DFT results

We ran RPBE//rev-vdW-DF2 on Mo((CH3)3CN)2(CH3NCH2)(N(CH3)2) adsorbed on Mo(110) precovered with 14.3 Si per nm² (cell cross-section 1.75 nm^2) (remark: the same calculation in rev-vdW-DF2 missed its lab check on clean surfaces; the surface itself rearranges; an adsorbed state may be short-lived) and found that its formation energy referenced to solid Mo and gas-phase CH4, NH3 and H2 is 14.34 eV and its coverage-induced change in adsorption energy from the clean surface (positive if weaker) is 2.32 eV.
We ran LAK on r2SCAN geometries on an O atom (bonded to 2 In, 1 Ga and 1 Zn at 1.91 to 2.32 Å) in amorphous InGaZnO_x (In/Ga/Zn molar ratio 1/1/2) (quenched structure 1, no defects) (remark: such values missed their lab check; a learned potential made the glass) and found that its ¹⁷O QCC (C_Q) is -1.87 MHz.
When a Zn atom (bonded to 4 O; 3.00 Å from the defect) at an O vacancy (charge +2; the missing O was bonded to 1 In and 3 Zn; nearest metals Zn at 2.3 Å, Zn at 2.3 Å, Zn at 2.5 Å, In at 2.5 Å and Zn at 3.0 Å) in amorphous In-Zn-O with In:Zn = 1:1 is calculated with LAK on r2SCAN geometries (remark: such values missed their lab check; a learned potential made the glass), the zinc-67 quadrupolar coupling C_Q is 20.9 MHz.
We ran HSE06 on r2SCAN geometries on an O atom (bonded to 3 Ga; 3.94 Å from the defect) at interstitial H (charge +1; as a hydroxyl; nearest metals Ga at 2.3 Å, Zn at 2.4 Å, Zn at 2.5 Å, Ga at 2.6 Å and Zn at 3.2 Å) in amorphous InGaZnO4 generated with a cooling rate of 3 K/ps (remark: such values missed their lab check; a learned potential made the glass) and found that its ¹⁷O QCC (C_Q) is 5.36 MHz.
When the reaction O2* → 2 O* on Si-terminated MnP-type RhSi(011) (axes b < a < c) is calculated with harmonic transition-state theory on RPBE//rev-vdW-DF2 (remark: it probably has a faster way to split), the log10 of the rate constant of the forward reaction in s⁻¹ at 200 °C is 13.0, the log10 of the rate constant of the forward reaction in s⁻¹ at 300 °C is 13.1, the log10 of the rate constant of the forward reaction in s⁻¹ at 400 °C is 13.1, the 300 °C reverse rate constant per site at unit coverages, log10(k/s⁻¹) is -6.2 and the common logarithm of the reaction probability per molecule striking the surface from the gas at 300 °C is 0.0.
We ran r2SCAN on bulk InAs (F-43m) in which 1.56% of the arsenic sites are occupied by tellurium (impurity density 2.8×10²⁰ cm⁻³) (periodic impurity array (q = 0), undoped r2SCAN+rVV10 latt. params., w/o SOC) (remark: not checked against measurements) and found that its doped-to-undoped band velocity ratio at the Fermi surface, corrected for supercell band folding is 1, its unfolded spectral weight at the Fermi wave vector kF is 99 %, its Te band character at EF is 0.8 % and its projected weight of the undoped band on the atom to be replaced, at the Fermi surface is 0.6 %.
When substitutional iodine on the germanium site (I_Ge) in zinc blende Ge0.5Si0.5 is calculated with HSE06, the shortest I–Si separation, defect charge -1 is 2.62 Å and the Δr(I) from the lattice site, q = -1 is 0.12 Å.
When the gas-phase dissociation AlMe2(NEtMe) → AlMe(NEtMe) + CH3 is calculated with ωB97M-V//ωB97X-D3(BJ) (remark: not checked against measurements), the BDE(0 K) is 3.70 eV.
We ran harmonic transition-state theory on r2SCAN+rVV10//rev-vdW-DF2 on the reaction NH* + O* → OH* + N* on Rh(211) (remark: the same calculation in rev-vdW-DF2 missed its lab check on barriers; the slab's lower magnetic state isn't used) and found that its base-10 logarithm of the per-site forward rate constant in s⁻¹ at 200 °C and unit coverages is 8.9, its base-10 logarithm of the per-site forward rate constant in s⁻¹ at 300 °C and unit coverages is 9.6, its base-10 logarithm of the per-site forward rate constant in s⁻¹ at 400 °C and unit coverages is 10.0 and its 300 °C reverse rate constant per site at unit coverages, log10(k/s⁻¹) is 6.2.
We ran r2SCAN+rVV10 on rutile TiO2 with 2 Al for Ti and 1 O vacancy in 16 formula units (lowest arrangement found, (001) film at +2% biaxial strain, space group Cm, the ideal rutile cell's axes a ≤ b) (remark: not checked against measurements; the rutile cell can't hold a distortion that may lower it; undoped rutile TiO2 comes out much too soft; includes local shifts around the defects) and found that its site-averaged Ti polar displacement δa is 0.022 Å, its average polar shift of Ti in the b direction is 0.022 Å and its mean Ti polar displacement ⟨uc⟩ is 0.019 Å.
We ran ωB97M-V//ωB97X-D3(BJ) on gaseous C2H3⁺ (cation of: vinyl radical) and found that its spin degeneracy of the electronic ground state is 1.
We ran r2SCAN + Boltzmann transport with a constant relaxation time on Re3Ge7 (Cmcm) (r2SCAN structure, axes a < b < c) (remark: this method missed its lab check on Hall coefficients for a constant mean free path; so anisotropic that a polycrystal's value can lie far from the mean) and found that its 295 K ordinary Hall coeff. (low field, B along a, − for electrons, + for holes) is -40.4 ×10⁻¹⁰ m³/C, its normal Hall coefficient at 295 K (low field along b, negative for n-type conduction) is -11.1 ×10⁻¹⁰ m³/C, its low-field ordinary Hall coeff. (295 K, B ∥ c, n-type negative) is -6.70 ×10⁻¹⁰ m³/C and its ordinary ⟨RH⟩ (295 K, B → 0, orientation average) is -19.4 ×10⁻¹⁰ m³/C.
We ran optB86b-vdW on a 5-layer stack of MoS2 in AbA BcB CaC BcB CbC stacking (sites lettered from the bottom, anions in capitals) (remark: not checked against measurements) and found that its difference in mean electrostatic potential at the atomic sites (layer 2 minus layer 1, counted from the bottom) is -50.4 mV, its difference in mean electrostatic potential at the atomic sites (layer 3 minus layer 2, counted from the bottom) is -57.9 mV, its difference in mean electrostatic potential at the atomic sites (layer 4 minus layer 3, counted from the bottom) is 56.3 mV and its difference in mean electrostatic potential at the atomic sites (layer 5 minus layer 4, counted from the bottom) is -7.9 mV.
When an O atom (of a hydroxyl; neighbours In at 2.32 Å (which has 6 O), In at 2.34 Å (6 O), In at 2.36 Å (6 O); H at 0.972 Å; 0.97 Å from the defect) at interstitial H (charge +1; as a hydroxyl; nearest metals In at 2.6 Å, In at 2.6 Å, In at 2.7 Å, In at 3.1 Å and In at 3.3 Å) in amorphous InGaZnO_x (In/Ga/Zn molar ratio 3/1/2) (1 eV broadening applied, energy calibrant: measured ZnO peak) is calculated with r2SCAN with a full core hole (remark: not checked against measurements; a learned potential made the glass), the maximum cross-section σ_max of the 1st of 3 O K-edge absorption peaks is 1.62 Mb, the O K-edge XAS peak cross-section (peak 2 of 3) is 0.77 Mb and the σ_abs at the 3rd of 3 O K-edge peaks is 0.73 Mb.
We ran PBEsol on an oxygen interstitial (O_i) in wurtzite gallium mononitride (neutral charge state) (remark: rough, as an atom is too loosely held to be harmonic) and found that its O–N stretching force constant for the nearest N atom is 23.3 eV/Å², its O–Ga stretching force constant for the nearest Ga atom is 15.3 eV/Å², its O–Ga stretching force constant for the 2nd nearest Ga atom is 6.8 eV/Å² and its O–N stretching force constant for the 2nd nearest N atom is 3.9 eV/Å².
When an O atom (bonded to 2 In and 1 Zn at 1.99 to 2.09 Å) in amorphous InGaZnO_x (In/Ga/Zn molar ratio 4/1/1) (quenched structure 3, no defects) is calculated with r2SCAN with semicore states (remark: such values missed their lab check; a learned potential made the glass), the ¹⁷O QCC (C_Q) is 5.55 MHz.
We ran r2SCAN ΔSCF on r2SCAN+rVV10 geometries on a surface Cu atom (bonded to 9 Cu, and to Si of the adsorbate; level with the adsorbate-free surface's top heavy atom; one of 3 alike) beside reacted SiCl2 (split into ClSi (on Cu) and Cl (on Cu)) on Cu(111) (clean surface) (coverage = 1.14/nm2) (remark: its lab check passed, but had no case like this; other products may be lower) and found that its Cu 2p3/2 BE (vs. EF, one-point calibration to experiment) is 933.08 eV, its binding energy offset of the copper 2p3/2 photoemission peak from the substrate's own peak is 0.27 eV, its Cu 2p3/2 XPS shift due to initial-state effects, measured from the substrate's own peak is 0.38 eV and its Cu 2p3/2 final-state shift vs. the substrate line is -0.11 eV.
We ran harmonic transition-state theory on optB88-vdW//rev-vdW-DF2 on the reaction PF3* → PF2* + F* on Si-terminated IrSi(011) (axes b < a < c) (remark: the same calculation in rev-vdW-DF2 missed its lab check on barriers) and found that its log10 of the rate constant of the forward reaction in s⁻¹ at 200 °C is 8.3, its log10 of the rate constant of the forward reaction in s⁻¹ at 300 °C is 8.9, its log10 of the rate constant of the forward reaction in s⁻¹ at 400 °C is 9.4, its 300 °C reverse rate constant per site at unit coverages, log10(k/s⁻¹) is -1.2 and its common logarithm of the reaction probability per molecule striking the surface from the gas at 300 °C is 0.0.
We ran ωB97X-D3(BJ) on gaseous ZrCpMe⁻ (quartet, anion of: (cyclopentadienyl)(methyl)zirconium) (remark: a ground state's spin is unsure) and found that its zero-point energy EZP is 3.118 eV.
When a boron–tin defect pair (B_Si–Sn_Si) in quartz (silicon(IV) oxide) (P3221) (charge 0, spin 1/2, about C1 symmetry, nucleus: Si with 4 O at 1.61 to 1.63 Å, 3.86 Å from the atom with the most spin) is calculated with r2SCAN on HSE06 geometries (remark: the isotropic part lacks core polarization), the isotropic part of the ²⁹Si hyperfine tensor is 1.29 MHz and the axial component b of the ²⁹Si hyperfine tensor (A∥ = a + 2b) is -0.16 MHz.
When [Cu(C3H4N2)2]+ in aqueous media (linear, singlet, ligand bound by 2 ring N, protonated at ring N ×2; ligand, in any protonation state: imidazole) is calculated with B3LYP-D4/C-PCM with 12 explicit outer waters, the average Cu–N(ring) bond length is 1.889 Å, the H-bond count with outer waters (solute as donor) is 2 and the total number of HBs accepted from the outer solvating waters is 0.00.
We ran TASK on r2SCAN geometries on diamond-cubic Si (Fd-3m) with 3.12% of its atoms replaced by Sb (1.5×10²¹ cm⁻³) (periodic dopants in the neutral charge state, lattice vectors of the r2SCAN-relaxed undoped host, spin-orbit effects omitted) (remark: the same calculation in HSE06 missed its lab check) and found that its optical effective mass of the undoped host in the rigid-band approximation at the same electron concentration is 0.360 m_e and its rigid-band unscreened plasma energy of the pristine host at equal electron density is 2.44 eV.
We ran a collision-limit estimate on ωB97M-V//PBE0-D3(BJ) on the gas-phase reaction TeMeF → TeMe + F (remark: not checked against measurements; spin-orbit coupling is treated only roughly) and found that its log10(k∞,max/s⁻¹) at 200 °C is -22.1, its log10(k∞,max/s⁻¹) at 300 °C is -15.4 and its log10(k∞,max/s⁻¹) at 400 °C is -10.7.
When the gas-phase reaction Ni(tmeda)Cl2 + AlH3 → NiH(tmeda)Cl + AlH2Cl (tmeda: tetramethylethylenediamine) is calculated with PBE0-D3(BJ)//ωB97X-D3(BJ) (remark: not checked against measurements; a ground state's spin is unsure), the heat of reaction ΔH at 298 K is 6.6 kJ mol⁻¹.